| compound | space group | case | functional | remark | result |
|---|---|---|---|---|---|
| LaNiO3 | Imma, No. 74 | neutral lanthanum vacancy defect (Vac_La), 40-atom cell, μ_i = μ_i(pure element) | r2SCAN+rVV10 | doubtful: it includes the strain energy of another functional's geometry | formation energy 12.2 eV |
| Rb3ScBr6 | R-3 | Se substituting for Br, 1 in 18 | DD-RSH-CAM | - | calculated gap between filled and empty levels 3.714 eV; net spin moment of the cell 1 μB; largest spin moment on one atom 0.542 μB |
| Ga3PAs2 | - | thin film exposing the (010) face, t_film ≈ 10 Å, surface ∥ parent {10-10}_hex, Sb replacing the outermost As | HSE06 | - | calculated smallest direct gap 0.938 eV |
| Cd4Zn4Te3S5 | Cm, No. 8 | - | PET-MAD-S 1.6+D3(BJ) (machine-learned potential) | - | shear modulus (Hill average) 19.59 GPa; Young's modulus (Hill average) 52.72 GPa; highest zone-centre vibration of the computed cell 312.1 cm⁻¹; energy of mixing from CdZnTe2 and CdZnS2 in the P3m1 structure 33.56 meV/atom; Poisson's ratio (Hill average) 0.346; longitudinal speed of sound in a polycrystal 4.009 km/s |
| MgPd9Cu2 | P4/mmm, No. 123 | silver dopant on a copper site (Ag_Cu), 1 out of 8 | PET-OMAD-S (machine-learned potential) | - | substitution energy 0.3 eV |
| MgZnTi2O6 | R3 | - | PET-MAD-S 1.6+D3(BJ) (machine-learned potential) | - | bulk modulus 179 GPa |
| Nb2Cu3Al | P63/mmc, No. 194 | - | r2SCAN | - | density of states within about 0.4 eV of the Fermi level 0.779 states/eV per atom; spin polarisation near the Fermi level -41.65 %; largest spin moment on one atom 0.631 μB |
| Hf2Nb2TiC5 | R3m, No. 160 | tantalum dopant on a titanium site (Ta_Ti), 1 out of 4 | MACE-MPA-0 (machine-learned potential) | - | substitution energy 0.0 eV |
| Ta6NbCo6 | R-3m, No. 166 | - | r2SCAN | - | bulk modulus 243 GPa |
| Rb3CrH6 | Fm-3m, No. 225 | (1 1 0) surface plane, d_slab = 12.3 Å | HISS | - | largest spin moment on one atom 2.455 μB |
| K2Pd2CoS4 | Fmmm, No. 69 | (1 1 0) surface plane, d_slab = 10.5 Å | r2SCAN | - | electron affinity 4.0 eV |
| TlCu2InCl6 | R-3, No. 148 | germanium dopant on an indium site (Ge_In), 1 out of 4 | PET-OMat-S (machine-learned potential) | - | substitution energy 1.2 eV |
| AuAg5Zn6 | C2/m, No. 12 | - | PBEsol | - | density of states within about 0.4 eV of the Fermi level 0.245 states/eV per atom |
| Ti4GaC2As | P-6m2, No. 187 | - | PBEsol | - | density of states within about 0.2 eV of the Fermi level 0.554 states/eV per atom; shear modulus (Hill average) 85.17 GPa; Young's modulus (Hill average) 217.3 GPa; elastic constant C11 247.4 GPa; elastic constant C12 137.3 GPa; elastic constant C13 101.0 GPa |
| In3PAs2 | Pm | Fe substituting for In (site 3 of 6), 8.33% Fe | r2SCAN | - | lattice constant a 7.355 Å; lattice constant b 4.244 Å; lattice constant c 10.37 Å; mean distance from the doped site to its 4 nearest neighbours 2.442 Å; change in volume per atom -2.026 % |
| BaTiO3 | C2221, No. 20 | sodium dopant on a barium site (Na_Ba) (site 2 of 2), 1 out of 6 | PBEsol | doubtful: the moment doesn't fit the electron count, so bands are partly filled on this k-mesh | net spin moment of the cell 0.872 μB; largest spin moment on one atom 0.139 μB |